Computed values

When an O atom (bonded to 2 In and 2 Zn; 3.58 Å from the defect) at interstitial H (charge +1; as a hydroxyl; nearest metals In at 2.7 Å, In at 2.8 Å, Zn at 2.8 Å, In at 2.9 Å and In at 3.1 Å) in amorphous InZnO_x (In/Zn = 2/1) is calculated with HSE06 on r2SCAN geometries (remark: such values missed their lab check; a learned potential made the glass), the ¹⁷O NMR quadrupolar coupling parameter C_Q is -3.00 MHz.
We ran RPBE//rev-vdW-DF2 on the reaction Rh(CH2CHCH2)(CO)2* → Rh(CH2CHCH2)(CO)* + CO* on Al/Rh-terminated RhAl(110) precovered with 4.0 Al(CH3) per nm² (1.01 nm² cell) (remark: this method puts whole depositions too far uphill; an adsorbed state may be short-lived) and found that its ΔE of reaction with adsorbates at infinite separation is -1.13 eV.
When the gas-phase ligand exchange Rh(CH2CHCH2)(CO)2 + Ga(CH3)3 → Rh(CH3)(CO)2 + Ga(CH2CHCH2)(CH3)2 is calculated with collision-limit rate theory on ωB97M-V//ωB97X-D3(BJ) (remark: not checked against measurements; no saddle was found, and the real rate may be far lower), the upper bound on log10(reaction probability per collision) at 100 °C (high-pressure limit) is -20.6, the upper bound on log10(reaction probability per collision) at 200 °C (high-pressure limit) is -15.9, the upper bound on log10(reaction probability per collision) at 300 °C (high-pressure limit) is -12.8 and the upper bound on log10(reaction probability per collision) at 400 °C (high-pressure limit) is -10.7.
When interstitial W in alpha-Al2O3 [R-3c] (net spin 1 μB at charge -1 and 0 μB at charge -2) is calculated with HISS (remark: one charge is never the lowest (negative U)), the ΔQ in the one-dimensional configuration coordinate diagram (-1/-2) is 1.25 amu^½ Å and the largest atomic displacement between the -1 and -2 charge states is 0.10 Å.
We ran rev-vdW-DF2//r2SCAN+rVV10 on the reaction Br(g) → Br(surface) on Br adsorbed on clean Mo(211), coverage 2.1 nm⁻² (0.97 nm² cell) (remark: r2SCAN+rVV10 missed its lab check; its electronic state is in doubt; r2SCAN+rVV10's magnetism here may be an artefact) and found that its mean differential reaction energy over the range from zero to this coverage is -4.29 eV.
We ran r2SCAN+rVV10 on the etch step (*Ge)(*GeH)2Ge(OH) + H2O(g) → (*Ge)(*GeH)Ge(OH)2 + *GeH2 (H2O breaking the Ge-Ge chain bond) on H/Ge(110) at a coverage of one H on every top-layer Ge atom (1.36 nm² cell) (remark: not checked against measurements) and found that its E<sub>ads</sub> of the reactant (negative if bound) is -0.37 eV and its ΔE<sub>rxn</sub> from isolated reactants to product is 0.84 eV.
We ran transition-state theory on rev-vdW-DF2//r2SCAN+rVV10 on the reaction GeH3* → GeH2* + H* (decomposition of an adsorbed fragment; the group's H moves to a surface Si atom that is three or more bonds from its site) at the two atoms of one dimer (Si-GeH3 and Ge-H) on otherwise clean Si(001)-(2×1) surface (2.36 nm² cell) (remark: r2SCAN+rVV10 missed its lab check on barriers; a bare dimer is flat rather than buckled in some state; a lower path may exist; a spin crossing wasn't calculated; a structure isn't fully relaxed; may be too high, as neighbouring dimers tilt alike at a saddle) and found that its log₁₀ of the first-order rate constant for barrier crossing at 400 °C, in s⁻¹ is 7.1, its log₁₀ of the first-order rate constant for barrier crossing at 600 °C, in s⁻¹ is 8.4, its log₁₀ of the first-order rate constant for barrier crossing at 800 °C, in s⁻¹ is 9.2 and its log₁₀ of the first-order rate constant for barrier crossing at 1000 °C, in s⁻¹ is 9.7.
When the reaction NH3 → NH2* + H* (dissociative adsorption) on clean nickel (111) surface (0.83 nm² cell) is calculated with r2SCAN+rVV10, the TS bond length of the H–N bond that is cleaved is 1.49 Å and the lower-bound estimate of the transition structure's imaginary frequency is 1149 cm⁻¹.
We ran RPBE on r2SCAN geometries on an indium-for-silicon substitution in trinickel silicide (Ni<sub>3</sub>Si) [Pm-3m, #221] (remark: not checked against measurements) and found that its heat of solution of indium (references: bulk In and bulk Si) is 1.96 eV.
We ran transition-state theory with Eckart tunneling on PW6B95-D3(BJ)//ωB97X-D3(BJ) on the gas-phase protolysis SiHCl(NH2)2 + NH3 → SiH(NH2)3 + HCl (remark: the same calculation in ωB97M-V missed its lab check on rates) and found that its log₁₀ of the rate coefficient in cm³ molecule⁻¹ s⁻¹ at 100 °C in the high-pressure limit is -18.2, its log₁₀ of the rate coefficient in cm³ molecule⁻¹ s⁻¹ at 200 °C in the high-pressure limit is -17.4, its log₁₀ of the rate coefficient in cm³ molecule⁻¹ s⁻¹ at 300 °C in the high-pressure limit is -16.9 and its log₁₀ of the rate coefficient in cm³ molecule⁻¹ s⁻¹ at 400 °C in the high-pressure limit is -16.5.
We ran LAK on r2SCAN geometries on a Zn atom (bonded to 4 O; 3.86 Å from the defect) at an O vacancy holding one H (charge -1; as H on metal; the missing O was bonded to 1 In and 3 Zn; nearest metals Zn at 1.9 Å, Zn at 2.0 Å, Zn at 2.1 Å, In at 2.2 Å and Zn at 3.1 Å) in amorphous InZnO_x (In/Zn = 1/3) (remark: such values missed their lab check; a learned potential made the glass; it may ionize in a larger cell; metals trap two of the electrons, and in HSE06 such forms are almost never as stable as charge +1) and found that its ⁶⁷Zn NMR quadrupolar coupling parameter C_Q is 20.4 MHz.
We ran PBEsol on HSE06 geometries on the germanium–strontium complex (Ge<sub>Zr</sub>–Sr<sub>Zr</sub>) in baddeleyite (zirconium oxide) (charge -1, spin 1/2, about C1 symmetry, nucleus: O with 3 Zr at 2.05 to 2.18 Å, 2.72 Å from the atom with the most spin) (remark: this charge is never the stable one) and found that its ¹⁷O Fermi contact term is -2.14 MHz, its ¹⁷O anisotropic HFCC A<sub>aniso</sub> (A∥ = A<sub>iso</sub> + 2A_aniso) is -3.65 MHz and its N↑ − N↓ in the atom's Voronoi cell is 0.022 electrons.
When N* on α-cristobalite SiO<sub>2</sub>(101) with an OCH<sub>3</sub> density of 4.9 nm⁻² (coverage 0.61 per nm²) is calculated with ωB97M-V//r2SCAN+rVV10 (remark: not checked against measurements; at best metastable, as a reacted form is lower in r2SCAN+rVV10), the E<sub>ad</sub> (negative values indicate attraction to the surface) is -0.08 eV and the adsorption energy with respect to 1/2 N<sub>2</sub>(g) is 4.93 eV.
We ran PBE0-D3(BJ)//ωB97X-D3(BJ) on the association complex formed by NiCl<sub>2</sub> and SiH<sub>2</sub>I<sub>2</sub> in the gas phase before they exchange ligands to yield NiClI and SiH<sub>2</sub>ClI (triplet) (remark: not checked against measurements) and found that its H<sub>rel</sub> (298 K, separated reactants as zero) is -56.9 kJ mol⁻¹.
When a lone V ad-atom on Pd(100) is calculated with transition-state theory on r2SCAN+rVV10 with PBEsol's prefactor (remark: this method missed its lab check on barriers; the adatom is metastable, as it's lower once it enters or rearranges the surface; the slab's magnetism may be an artefact; the prefactor is assumed, and may be tenfold off), the exchange rate per path with a surface atom at 25 °C is 3.1e+11 s⁻¹.
When Al on C's site next to Sn on C's site in C [Fd-3m] (charge +1, atom: Al with 9 C at 1.80 to 2.11 Å and 1 Sn at 2.30 Å, part of the defect) is calculated with HSE06 ΔSCF on r2SCAN geometries (remark: such values missed their lab check, which had only other elements; one k-point can split like atoms by about 0.3 eV), the Al 2p BE shift referenced to the aluminum-on-carbon defect with charge -1 is 5.52 eV.